r2SCAN+rVV10 on r2SCAN geometries run on an extra Sb atom in amorphous Si3N4, charge +3, Fermi level at mid-gap, mean over cells' lowest sites (remark: not checked against measurements; a learned potential made the glass; the guest binds to a flaw of the glass in some cells) finished: formation energy in the Sb-rich limit (bulk Sb reference) = 4.81 eV, E_sol (ref. free Sb atom) = 2.02 eV
rev-vdW-DF2 run on Ru(0001) with adsorbed SiH2OC(CF3)(CHC(CF3)(O)) finished: C–H bond length in the adsorbate = 1.15 angstrom, O–Si bond length in the adsorbate = 1.69 angstrom, longest intra-adsorbate Si-H bond length = 1.80 angstrom, longest intra-adsorbate C-F bond length = 1.39 angstrom